{"formula": "hexagonal lanthanum oxide", "sg": "P-3m1, #164", "case": "substitutional Sb on the La site (SbLa), O site (4 × La, 2.37–2.45 Å), q = -2", "xc": "r2SCAN", "remark": "such values missed their lab check, which had only other elements", "initial-state La 3d binding-energy shift from the perfect crystal (one atom 5.3 Å from the defect's centre) [eV]": -0.52, "initial-state La 3d binding-energy shift from the perfect crystal (one atom 5.5 Å from the defect's centre) [eV]": -0.35}